Computed values

Crystal, Symmetry, Case, Functional, Remark, Result
η2-CuAl, C2/m, -, PBEsol + Boltzmann transport, the same calculation in r2SCAN missed its lab check, "phonon-limited electrical resistivity along the a axis at 295 K, ρ_xx 5.64 μΩ-cm; ρ_yy at 295 K (phonon-limited, along b) 3.90 μΩ-cm; phonon-limited ρ_zz at T = 295 K 4.78 μΩ-cm; phonon-limited resistivity at 295 K, xz component 0.666 μΩ-cm; ρ_ph,avg at 295 K (average over directions) 4.62 μΩ-cm"
monoclinic HfO₂, P2₁/c, "point defect V_{O}, O site in a shell of 3 Hf, mean radius 2.08 Å, charge states +2 and +1 with net moments of 0 μB and 1 μB respectively", DD-r2SCAN + one-dimensional multiphonon theory with HSE06 coupling, "from an extrapolated curve; other routes probably dominate; such values missed their lab check badly, and real capture can be far faster", "σ_n (direct multiphonon, 300 K, q = +2) 5.2e-18 cm²"
gaseous WBr2, -, name: tungsten dibromide, B2GP-PLYP-D3(BJ)//ωB97X-D3(BJ), -, ΔE_elec(triplet − quintet) 0.26 eV
amorphous InGaZnO₄ with a low mass density of 4.75 g cm⁻³, -, "Ga atom (neighbours O at 1.79, 1.83 and 1.85 Å; nearest metal Ga at 2.90 Å; 1.86 Å from the defect) at an O vacancy (charge +1; the missing O was bonded to 2 Ga and 1 Zn; nearest metals Ga at 1.7 Å, Ga at 1.9 Å, Zn at 2.3 Å, Ga at 3.6 Å and In at 3.8 Å)", HSE06 on r2SCAN geometries, not checked against measurements; a learned potential made the glass; this method's Ga and In couplings were 30 to 70% too small in two measured radicals; the isotropic part lacks core polarization; this form is never the stable one in HSE06, Ga-69 isotropic HFCC 639 MHz; ⁶⁹Ga hyperfine tensor eigenvalue closest to zero 596 MHz; ⁶⁹Ga HFC tensor principal value of intermediate magnitude 598 MHz; ⁶⁹Ga hyperfine coupling A_zz (largest-magnitude principal value) 723 MHz
GaN, -, "point defect Fᵢ, charge +1, C1 symmetry, local vibrational mode: the 2nd highest of 2, in a phonon gap", r2SCAN meta-GGA, "its lab check passed, but had no case like this", harmonic vibrational frequency 422 cm^-1; harmonic wavenumber after ¹⁴N → ¹⁵N isotope substitution at an N site 1.52 Å from the defect F atom 416 cm^-1
β-Si₃N₄(0001) with 6.0 OH/nm² and 6.0 NH/nm², -, "Mo(C6H6)2 adsorbed, 1.50 nm² supercell, gas pressure 10 Pa", transition-state theory on r2SCAN+rVV10, not checked against measurements; a structure isn't fully relaxed; the slab has a lower form, "base-10 logarithm of the equilibrium fractional coverage of the intact adsorbate at 250 °C, without reactions -6.9"
gas-phase reaction TaH5 + NH3 → TaH4(NH2) + H2, -, -, transition-state theory on PBE0-D3(BJ)//ωB97M-V, not checked against measurements; the reactants first form a complex; the barrier from the reactants' complex may be much higher; at the collision or kT/h limit, log10 of the rate per molecule in s⁻¹ at a co-reactant partial pressure of 100 Pa and 200 °C 7.0; log10 of the rate per molecule in s⁻¹ at a co-reactant partial pressure of 100 Pa and 300 °C 6.9
NbB₂, P6/mmm, "Co diffusing by the vacancy mechanism, occupying the Nb lattice site, associated with a missing Nb atom", PBEsol on r2SCAN geometries, not checked against measurements; an upper bound; a lower path may be missing; activation energies built on it missed their lab check, "migration energy in the (001) plane 4.97 eV; upper-bound activation energy for migration in three dimensions 6.91 eV; highest saddle-point energy for solute jumps, relative to the most stable solute–vacancy pair 1.41 eV"